Simulation summary

r2SCAN run on CuScOSe (P4/nmm), (102) surface, ending in CuO over Se finished: theoretical Eg,surf = 0.85 eV
HSE06 run on (001)-oriented carbon dioxide surface (P4₂/mnm), outermost layer CO₂, subsurface CO₂, from the bulk band edges finished: CBM depth below vacuum = 0.99 eV
PBE0 run on cassiterite (stannic oxide), V_O-Al_Sn associate finished: E(+2/+1) - E_VBM = 0.46 eV
r²SCAN+rVV10 with HSE06 band edges run on SeTe (P1), point defect Sb_Se, crystallographic site 1a located at 0.73, 0.77, 0.84 (remark: further charges may be stable) finished: E(0/-1) - E_VBM = 0.01 eV, E_CBM - E(0/-1) = 1.01 eV
r²SCAN with HSE06 band edges run on BaN₂Si (Cmce), point defect V_Ba (remark: further charges may be stable) finished: E(-1/-2) - E_VBM = 0.70 eV, E_CBM - E(-1/-2) = 3.42 eV
PBE0 run on m-zirconium oxide, F_O-Ca_Zr associate (remark: the host may rearrange around Ca_Zr–F_O(+1)) finished: E(+1/-1) - E_VBM = 1.50 eV
HSE06 run on rock-salt magnesia, interstitial N diffusion, q = +1, unpaired electrons: 2 finished: E_mig for 3D diffusion = 2.65 eV
r2SCAN run on (101̄1)-oriented GaSn₃Zr₅ surface (P6₃/mcm), outermost layer a half layer of Zr₂Ga, subsurface Sn finished: surface energy = 1.76 J/m^2